Computed values

Crystal  Symmetry  Method  Shortest Li–Te bond length [angstrom]  Shortest U–Te bond length [angstrom]  Shortest Tl–Te bond length [angstrom]
LiTe$_3$TlU  Cmcm  r2SCAN+rVV10  2.73  3.07  3.43